Computed values

amorphous In-Ga-Zn-O (In:Ga:Zn = 3:1:1), Ga atom (bonded to 4 O; 3.08 Å from the defect) at interstitial H (charge +1; as a hydroxyl; nearest metals In at 2.4 Å, In at 2.5 Å, In at 2.6 Å, Ga at 3.1 Å and In at 3.1 Å) by HSE06 on r2SCAN geometries (remark: such values missed their lab check; a learned potential made the glass) → quadrupole coupling C_Q of ⁷¹Ga -19.4 MHz
amorphous In-Ga-Zn-O (In:Ga:Zn = 1:3:2), Ga atom (with a share of the trapped electrons; neighbours O at 1.94, 1.97 and 1.98 Å; nearest metal Zn at 2.46 Å; 1.47 Å from the defect) at an O vacancy (charge 0; the missing O was bonded to 1 In, 1 Ga and 2 Zn; nearest metals Ga at 1.5 Å, Zn at 1.5 Å, Zn at 2.3 Å, In at 2.7 Å and Ga at 3.4 Å) by r²SCAN (remark: such values missed their lab check; a learned potential made the glass) → quadrupole coupling C_Q of ⁷¹Ga -26.1 MHz, field-gradient asymmetry η 0.43
Ga2O3 with an amorphous structure, Ga atom (bonded to 5 O at 1.92 to 1.99 Å) (the lower in coupling of 2 such), defect-free, melt-quenched sample 2 by r²SCAN (remark: such values missed their lab check; a learned potential made the glass) → quadrupole coupling C_Q of ⁷¹Ga -13.7 MHz, field-gradient asymmetry η 0.69
amorphous In-Ga-Zn-O (In:Ga:Zn = 1:3:6), Ga atom (bonded to 4 O at 1.81 to 1.93 Å), defect-free, melt-quenched sample 3 by r2SCAN with semicore states (remark: such values missed their lab check; a learned potential made the glass) → quadrupole coupling C_Q of ⁷¹Ga 24.8 MHz
amorphous gallium zinc oxide with an atomic Ga:Zn ratio of 1:1, Ga atom (bonded to 4 O; 3.54 Å from the defect) at interstitial H (charge +1; as a hydroxyl; nearest metals Ga at 2.4 Å, Ga at 2.5 Å, Ga at 2.5 Å, Zn at 2.6 Å and Zn at 2.7 Å) by r²SCAN (remark: such values missed their lab check; a learned potential made the glass) → quadrupole coupling C_Q of ⁷¹Ga -11.2 MHz, field-gradient asymmetry η 0.89
a-InGaZnO4 (low density, 5.24 g/cc), Ga atom (bonded to 4 O at 1.80 to 1.90 Å) (the higher in coupling of 2 such), defect-free, melt-quenched sample 5 by r2SCAN with semicore states (remark: such values missed their lab check; a learned potential made the glass; the sign means little, as η is near 1) → quadrupole coupling C_Q of ⁷¹Ga 13.5 MHz
amorphous indium gallium oxide with an atomic In:Ga ratio of 1:1, Ga atom (bonded to 4 O at 1.83 to 1.85 Å), defect-free, melt-quenched sample 4 by r2SCAN with semicore states (remark: such values missed their lab check; a learned potential made the glass) → quadrupole coupling C_Q of ⁷¹Ga 14.0 MHz
amorphous In-Ga-Zn-O (In:Ga:Zn = 2:1:1), Ga atom (neighbours O at 1.82, 1.85 and 1.88 Å; H at 1.69 Å; nearest metal In at 2.98 Å; 1.69 Å from the defect) at an O vacancy holding one H (charge -1; as H on metal; the missing O was bonded to 1 In and 2 Ga; nearest metals Ga at 1.8 Å, In at 2.1 Å, Ga at 2.7 Å, In at 3.2 Å and Zn at 3.3 Å) by HSE06 on r2SCAN geometries (remark: such values missed their lab check; a learned potential made the glass; it may ionize in a larger cell; metals trap two of the electrons, and in HSE06 such forms are almost never as stable as charge +1; includes a lasting rearrangement of the glass) → quadrupole coupling C_Q of ⁷¹Ga 20.6 MHz, field-gradient asymmetry η 0.69
amorphous In-Ga-Zn-O (In:Ga:Zn = 1:2:1), Ga atom (bonded to 4 O; 3.46 Å from the defect) at an O vacancy holding two H (charge 0; as two H on metals; the missing O was bonded to 1 In, 2 Ga and 1 Zn; nearest metals Ga at 1.8 Å, Ga at 2.1 Å, In at 2.1 Å, Zn at 2.6 Å and Zn at 3.6 Å) by HSE06 on r2SCAN geometries (remark: such values missed their lab check; a learned potential made the glass) → quadrupole coupling C_Q of ⁷¹Ga -23.8 MHz
amorphous In-Ga-Zn-O (In:Ga:Zn = 4:2:3), Ga atom (bonded to 4 O at 1.83 to 1.94 Å), defect-free, melt-quenched sample 5 by r²SCAN (remark: such values missed their lab check; a learned potential made the glass) → quadrupole coupling C_Q of ⁷¹Ga 15.7 MHz, field-gradient asymmetry η 0.68
amorphous In-Ga-Zn-O (In:Ga:Zn = 5:1:3), Ga atom (bonded to 4 O at 1.82 to 1.88 Å) (the lower in coupling of 2 such), defect-free, melt-quenched sample 1 by LAK on r2SCAN geometries (remark: such values missed their lab check; a learned potential made the glass) → quadrupole coupling C_Q of ⁷¹Ga -13.3 MHz
amorphous indium gallium oxide with an atomic In:Ga ratio of 1:5, Ga atom (bonded to 4 O at 1.80 to 1.88 Å) (the lower in coupling of 2 such), defect-free, melt-quenched sample 1 by HSE06 on r2SCAN geometries (remark: such values missed their lab check; a learned potential made the glass) → quadrupole coupling C_Q of ⁷¹Ga -17.2 MHz
amorphous In-Ga-Zn-O (In:Ga:Zn = 2:2:1), Ga atom (bonded to 5 O; 3.48 Å from the defect) at interstitial H (charge -1; as a hydroxyl; nearest metals Ga at 2.4 Å, Zn at 2.6 Å, Zn at 2.6 Å, In at 2.8 Å and Ga at 2.9 Å) by LAK on r2SCAN geometries (remark: such values missed their lab check; a learned potential made the glass; it may ionize in a larger cell; metals trap two of the electrons, and in HSE06 such forms are almost never as stable as charge +1) → quadrupole coupling C_Q of ⁷¹Ga -25.8 MHz
amorphous Ga-Zn oxide (Ga:Zn = 2:1), Ga atom (bonded to 6 O; to 5 O without the defect; 3.81 Å from the defect) at an O vacancy holding one H (charge +1; as H on metal; the missing O was bonded to 2 Ga and 1 Zn; nearest metals Ga at 1.8 Å, Zn at 2.0 Å, Ga at 2.5 Å, Zn at 3.1 Å and Ga at 3.3 Å) by r²SCAN (remark: such values missed their lab check; a learned potential made the glass) → quadrupole coupling C_Q of ⁷¹Ga 16.9 MHz, field-gradient asymmetry η 0.34
amorphous indium gallium oxide with an atomic In:Ga ratio of 3:1, Ga atom (bonded to 4 O; 2.30 Å from the defect) at interstitial H (charge +1; as a hydroxyl; nearest metals Ga at 2.3 Å, In at 2.6 Å, In at 2.8 Å, In at 3.0 Å and In at 3.0 Å) by r²SCAN (remark: such values missed their lab check; a learned potential made the glass) → quadrupole coupling C_Q of ⁷¹Ga 26.1 MHz, field-gradient asymmetry η 0.22
amorphous In-Ga-Zn-O (In:Ga:Zn = 1:1:2), Ga atom (bonded to 4 O; 3.46 Å from the defect) at an O vacancy (charge +2; the missing O was bonded to 2 Ga and 1 Zn; nearest metals Ga at 2.1 Å, Zn at 2.4 Å, Zn at 3.1 Å, Ga at 3.2 Å and Zn at 3.5 Å) by LAK on r2SCAN geometries (remark: such values missed their lab check; a learned potential made the glass) → quadrupole coupling C_Q of ⁷¹Ga -3.9 MHz
amorphous gallium zinc oxide with an atomic Ga:Zn ratio of 5:1, Ga atom (bonded to 4 O; 3.73 Å from the defect) at an O vacancy (charge 0; the missing O was bonded to 3 Ga; nearest metals Ga at 1.5 Å, Ga at 1.9 Å, Ga at 2.5 Å, Ga at 3.1 Å and Ga at 3.5 Å) by r²SCAN (remark: such values missed their lab check; a learned potential made the glass) → quadrupole coupling C_Q of ⁷¹Ga -4.7 MHz, field-gradient asymmetry η 0.80
amorphous In-Ga-Zn-O (In:Ga:Zn = 10:1:1), Ga atom (bonded to 4 O; 3.58 Å from the defect) at an O vacancy holding one H (charge +1; as H on metal; the missing O was bonded to 3 In; nearest metals In at 1.8 Å, In at 2.2 Å, In at 2.3 Å, In at 3.2 Å and In at 3.6 Å) by LAK on r2SCAN geometries (remark: such values missed their lab check; a learned potential made the glass; the sign means little, as η is near 1) → quadrupole coupling C_Q of ⁷¹Ga 12.9 MHz